Crystal  System  Theory  Remark  Result
amorphous In-Ga oxide (In:Ga = 2:1)  O atom (bonded to 1 In and 2 Ga; 3.23 Å from the defect) at interstitial H (charge +1; as a hydroxyl; nearest metals Ga at 2.5 Å, In at 2.7 Å, In at 2.8 Å, Ga at 3.1 Å and In at 3.1 Å)  HSE06 on r²SCAN geometries  such values missed their lab check; a learned potential made the glass; includes a lasting rearrangement of the glass  ¹⁷O quadrupolar coupling constant C_Q 5.27 MHz
amorphous In-Ga-Zn oxide (In:Ga:Zn = 2:3:1)  O atom (bonded to 2 In and 1 Ga at 1.83 to 2.19 Å), defect-free, quenched sample 6  HSE06 on r²SCAN geometries  such values missed their lab check; a learned potential made the glass  ¹⁷O quadrupolar coupling constant C_Q 5.76 MHz
amorphous gallium zinc oxide with an atomic Ga:Zn ratio of 5:1  O atom (bonded to 3 Ga; 3.89 Å from the defect) at interstitial H (charge +1; as a hydroxyl; nearest metals Ga at 2.3 Å, Ga at 2.4 Å, Ga at 2.7 Å, Ga at 2.9 Å and Ga at 3.1 Å)  LAK on r²SCAN geometries  such values missed their lab check; a learned potential made the glass  ¹⁷O quadrupolar coupling constant C_Q 5.76 MHz
amorphous indium gallium oxide with an atomic In:Ga ratio of 1:5  O atom (bonded to 3 Ga; 3.16 Å from the defect) at an O vacancy holding two H (charge +2; as one H on metal and a hydroxyl; the missing O was bonded to 3 Ga; nearest metals Ga at 1.9 Å, Ga at 2.2 Å, Ga at 2.3 Å, In at 3.5 Å and Ga at 3.7 Å)  r2SCAN  such values missed their lab check; a learned potential made the glass  ¹⁷O quadrupolar coupling constant C_Q 5.57 MHz; asymmetry parameter of the nuclear quadrupole interaction 0.71
amorphous indium gallium zinc oxide with an atomic ratio of In:Ga:Zn = 4:1:1  O atom (bonded to 2 In and 1 Zn; 3.93 Å from the defect) at an O vacancy with one H 4.2 Å away (charge -1; as H on metal; the missing O was bonded to 1 In and 2 Ga; the metals nearest to the vacant site are Zn at 1.7 Å, In at 1.8 Å, In at 2.3 Å, In at 2.4 Å and Ga at 3.5 Å)  r2SCAN  such values missed their lab check; a learned potential made the glass; metals trap two of the electrons, and in HSE06 such forms are almost never as stable as charge +1  ¹⁷O quadrupolar coupling constant C_Q 5.04 MHz; asymmetry parameter of the nuclear quadrupole interaction 0.22
amorphous indium gallium zinc oxide with an atomic ratio of In:Ga:Zn = 3:2:1  O atom (bonded to 1 In, 2 Ga and 1 Zn at 1.85 to 2.52 Å), no defects, quench #3  HSE06 on r²SCAN geometries  such values missed their lab check; a learned potential made the glass  ¹⁷O quadrupolar coupling constant C_Q 3.91 MHz
amorphous indium zinc oxide with an atomic In:Zn ratio of 2:1  O atom (bonded to 3 In and 1 Zn; 2.82 Å from the defect) at interstitial H (charge -1; as H on metal; nearest metals In at 1.8 Å, In at 1.9 Å, In at 3.0 Å, In at 3.4 Å and Zn at 3.7 Å)  LAK on r²SCAN geometries  such values missed their lab check; a learned potential made the glass; usually not the lowest form at this charge; includes a lasting rearrangement of the glass  ¹⁷O quadrupolar coupling constant C_Q 2.27 MHz
amorphous indium gallium zinc oxide with an atomic ratio of In:Ga:Zn = 1:3:6  O atom (bonded to 1 Ga and 3 Zn; 3.89 Å from the defect) at an O vacancy with one H 2.5 Å away (charge -1; as H on metal; the missing O was bonded to 1 Ga and 2 Zn; the metals nearest to the vacant site are Zn at 1.3 Å, Ga at 1.7 Å, Ga at 2.8 Å, Zn at 2.9 Å and Zn at 3.4 Å)  HSE06 on r²SCAN geometries  such values missed their lab check; a learned potential made the glass; metals trap two of the electrons, and in HSE06 such forms are almost never as stable as charge +1  ¹⁷O quadrupolar coupling constant C_Q 3.27 MHz
amorphous indium gallium zinc oxide with an atomic ratio of In:Ga:Zn = 3:1:2  O atom (bonded to 1 In, 1 Ga and 2 Zn; 2.67 Å from the defect) at interstitial H (charge -1; as H on metal; nearest metals In at 1.8 Å, Zn at 2.0 Å, Ga at 2.7 Å, In at 2.8 Å and Zn at 2.9 Å)  HSE06 on r²SCAN geometries  such values missed their lab check; a learned potential made the glass; usually not the lowest form at this charge; includes a lasting rearrangement of the glass  ¹⁷O quadrupolar coupling constant C_Q 2.14 MHz
amorphous indium zinc oxide with an atomic In:Zn ratio of 1:2  O atom (bonded to 2 In and 1 Zn at 1.91 to 2.12 Å), no defects, quench #4  HSE06 on r²SCAN geometries  such values missed their lab check; a learned potential made the glass  ¹⁷O quadrupolar coupling constant C_Q 5.80 MHz
amorphous indium gallium zinc oxide with an atomic ratio of In:Ga:Zn = 1:4:1  O atom (bonded to 2 Ga and 1 Zn; 3.54 Å from the defect) at interstitial H (charge -1; as H on metal; nearest metals In at 1.9 Å, Ga at 1.9 Å, Zn at 2.6 Å, Ga at 2.8 Å and Zn at 3.1 Å)  r2SCAN  such values missed their lab check; a learned potential made the glass; usually not the lowest form at this charge; includes a lasting rearrangement of the glass  ¹⁷O quadrupolar coupling constant C_Q 3.67 MHz; asymmetry parameter of the nuclear quadrupole interaction 0.70
amorphous indium gallium zinc oxide with an atomic ratio of In:Ga:Zn = 3:1:1  O atom (bonded to 2 In, 1 Ga and 1 Zn; 2.62 Å from the defect) at an O vacancy holding two H (charge +2; as one H on metal and a hydroxyl; the missing O was bonded to 1 In and 2 Ga; nearest metals Ga at 1.9 Å, Ga at 2.2 Å, In at 2.8 Å, In at 3.4 Å and In at 3.5 Å)  r2SCAN  such values missed their lab check; a learned potential made the glass  ¹⁷O quadrupolar coupling constant C_Q -2.76 MHz; asymmetry parameter of the nuclear quadrupole interaction 0.12
amorphous indium gallium zinc oxide with an atomic ratio of In:Ga:Zn = 1:2:1  O atom (bonded to 1 Ga and 3 Zn; 3.68 Å from the defect) at interstitial H (charge +1; as a hydroxyl; nearest metals Ga at 2.3 Å, In at 2.6 Å, Ga at 2.8 Å, Ga at 2.8 Å and Ga at 2.9 Å)  HSE06 on r²SCAN geometries  such values missed their lab check; a learned potential made the glass  ¹⁷O quadrupolar coupling constant C_Q 1.57 MHz
amorphous gallium zinc oxide with an atomic Ga:Zn ratio of 1:2  O atom (bonded to 2 Ga and 2 Zn at 1.86 to 2.45 Å), no defects, quench #4  HSE06 on r²SCAN geometries  such values missed their lab check; a learned potential made the glass  ¹⁷O quadrupolar coupling constant C_Q -3.80 MHz
amorphous indium gallium zinc oxide with an atomic ratio of In:Ga:Zn = 2:1:3  O atom (bonded to 1 Ga and 3 Zn; 2.73 Å from the defect) at interstitial H (charge +1; as a hydroxyl; nearest metals Zn at 2.4 Å, Ga at 2.4 Å, In at 2.4 Å, Zn at 2.6 Å and In at 2.7 Å)  HSE06 on r²SCAN geometries  such values missed their lab check; a learned potential made the glass; includes a lasting rearrangement of the glass  ¹⁷O quadrupolar coupling constant C_Q 2.54 MHz
amorphous Ga2O3  O atom (of a hydroxyl; neighbours Ga at 1.83 Å (which has 4 O), Ga at 1.94 Å (4 O); H at 1.006 Å; 1.01 Å from the defect) at interstitial H (charge +1; as a hydroxyl; nearest metals Ga at 2.3 Å, Ga at 2.4 Å, Ga at 2.4 Å, Ga at 2.5 Å and Ga at 2.9 Å)  r2SCAN  such values missed their lab check; a learned potential made the glass  ¹⁷O quadrupolar coupling constant C_Q 6.45 MHz; asymmetry parameter of the nuclear quadrupole interaction 0.21
amorphous indium zinc oxide with an atomic In:Zn ratio of 1:5  O atom (neighbours Zn at 1.93 Å (which has 3 O), Zn at 1.94 Å (4 O), Zn at 2.01 Å (4 O), Zn at 2.13 Å (4 O); 1.95 Å from the defect) at an O vacancy (charge +2; the missing O was bonded to 4 Zn; nearest metals Zn at 2.1 Å, Zn at 2.4 Å, Zn at 2.5 Å, Zn at 3.1 Å and Zn at 3.2 Å)  HSE06 on r²SCAN geometries  such values missed their lab check; a learned potential made the glass; includes a lasting rearrangement of the glass; the sign means little, as η is near 1  ¹⁷O quadrupolar coupling constant C_Q 1.78 MHz; asymmetry parameter of the nuclear quadrupole interaction 0.94
amorphous Ga-Zn oxide (Ga:Zn = 1:5)  O atom (bonded to 1 Ga and 2 Zn; 3.17 Å from the defect) at an O vacancy holding one H (charge -1; as H on metal; the missing O was bonded to 4 Zn; nearest metals Zn at 1.6 Å, Zn at 1.8 Å, Zn at 1.8 Å, Zn at 2.5 Å and Zn at 3.4 Å)  LAK on r²SCAN geometries  such values missed their lab check; a learned potential made the glass; metals trap two of the electrons, and in HSE06 such forms are almost never as stable as charge +1  ¹⁷O quadrupolar coupling constant C_Q 5.26 MHz
amorphous indium zinc oxide with an atomic In:Zn ratio of 1:3  O atom (bonded to 1 In and 2 Zn; 3.21 Å from the defect) at an O vacancy holding one H (charge +1; as H on metal; the missing O was bonded to 1 In and 3 Zn; nearest metals Zn at 2.0 Å, Zn at 2.1 Å, In at 2.4 Å, Zn at 2.8 Å and Zn at 3.4 Å)  HSE06 on r²SCAN geometries  such values missed their lab check; a learned potential made the glass  ¹⁷O quadrupolar coupling constant C_Q 4.57 MHz
amorphous InGaZnO4 generated with a cooling rate of 3 K/ps  O atom (bonded to 1 In and 3 Zn; 3.67 Å from the defect) at an O vacancy (charge +2; the missing O was bonded to 2 Ga and 2 Zn; nearest metals Ga at 2.1 Å, Zn at 2.2 Å, Zn at 2.3 Å, Ga at 2.4 Å and In at 3.4 Å)  HSE06 on r²SCAN geometries  such values missed their lab check; a learned potential made the glass  ¹⁷O quadrupolar coupling constant C_Q 1.26 MHz
amorphous indium gallium oxide with an atomic In:Ga ratio of 1:2  O atom (bonded to 1 In and 2 Ga at 1.82 to 2.19 Å), no defects, quench #7  HSE06 on r²SCAN geometries  such values missed their lab check; a learned potential made the glass  ¹⁷O quadrupolar coupling constant C_Q 5.26 MHz
amorphous In-Zn oxide (In:Zn = 5:1)  O atom (bonded to 3 In and 1 Zn; to 3 In without the defect; 3.60 Å from the defect) at an O vacancy (charge +2; the missing O was bonded to 3 In; nearest metals In at 1.9 Å, In at 2.1 Å, In at 3.0 Å, In at 3.6 Å and In at 3.7 Å)  LAK on r²SCAN geometries  such values missed their lab check; a learned potential made the glass; includes a lasting rearrangement of the glass  ¹⁷O quadrupolar coupling constant C_Q 5.27 MHz
amorphous In2O3  O atom (bonded to 4 In at 2.08 to 2.58 Å), no defects, quench #5  HSE06 on r²SCAN geometries  such values missed their lab check; a learned potential made the glass  ¹⁷O quadrupolar coupling constant C_Q 4.79 MHz
amorphous indium gallium oxide with an atomic In:Ga ratio of 1:1  O atom (bonded to 1 In and 2 Ga; 2.53 Å from the defect) at interstitial H (charge +1; as a hydroxyl; nearest metals In at 2.7 Å, In at 2.7 Å, In at 2.8 Å, Ga at 3.0 Å and Ga at 3.4 Å)  HSE06 on r²SCAN geometries  such values missed their lab check; a learned potential made the glass  ¹⁷O quadrupolar coupling constant C_Q 6.10 MHz